{"compound": "NiO", "system": "two-dimensional crystal, biaxial strain ε∥ = -2%", "method": "PW91", "density of states within about 0.2 eV of the Fermi level [states/eV per atom]": 0.699, "spin polarisation near the Fermi level [%]": -36.62, "largest spin moment on one atom [μB]": 0.834}
{"compound": "Ga3AlN3P", "space_group": "P3m1", "method": "DFT (PBE)", "lattice constant a [Å]": 3.361, "lattice constant c [Å]": 11.17, "density [g/cm³]": 4.696, "mean distance to the nearest neighbour [Å]": 1.995, "shortest distance from N to its first shell of neighbours [Å]": 1.895, "longest distance from N to its first shell of neighbours [Å]": 2.037}
{"compound": "tetragonal Sr2ZrRuO6", "space_group": "I4/m", "system": "biaxially strained by +2% in the (001) plane", "method": "SCAN", "density of states within about 0.2 eV of the Fermi level [states/eV per atom]": 0.711, "largest spin moment on one atom [μB]": 0.000}
{"compound": "Heusler MgNi2In", "method": "DFT-LDA", "density of states at the Fermi level [states/eV per atom]": 0.533, "mean Fermi velocity [10⁵ m/s]": 6.368}
{"compound": "trigonal PbSi2C3", "space_group": "P3m1", "method": "DFT (PBE)", "volume [Å³/atom]": 13.1}
{"compound": "Sr2ZrTiO6", "space_group": "Fm-3m", "method": "DFT-LDA", "density [g/cm³]": 5.405, "mean distance to the nearest neighbour [Å]": 2.119, "lattice constant a [Å]": 7.959, "mean distance from the Sr site to its 8 nearest neighbours [Å]": 2.815}
{"compound": "trigonal TaNb2C3", "space_group": "P-3m1", "method": "DFT-LDA", "remark": "doubtful: it includes the strain energy of another functional's geometry", "energy of formation [eV/atom]": -0.66}
{"compound": "Cd7SSe2Te4", "space_group": "Cm", "method": "DFT (PBE)", "shortest distance from S to its first shell of neighbours [Å]": 2.580, "longest distance from S to its first shell of neighbours [Å]": 2.648}